When the (100) surface of Y4IrIn (F-43m) (ending in half a plane of In over 2 Ir) is calculated with r2SCAN, the work function is 3.75 eV. When the V_{Ge} defect in tetragonal ScGeSbO6 (P42nm) is calculated with r²SCAN with HSE06 band edges (remark: further charges may be stable), the unpaired electrons (charge +1) is 1, the unpaired electrons (charge 0) is 0.00, the unpaired electrons (charge -3) is 1 and the unpaired electrons (charge -4) is 0.00. When the (100) cubic BiAuZr6 surface (Pm-3) (half a plane of Zr termination above Zr2Au and, on the other side, half a plane of Zr termination above Zr2Bi) is calculated with r2SCAN, the mean surface energy is 1.68 J/m² and the mean tensile surface stress averaged over directions is 1.6 N/m. When Mn on Nd's site in NdSF (P4/nmm) is calculated with r²SCAN with HSE06 band edges, the unpaired electrons outside 4f shells (charge +3) is 3.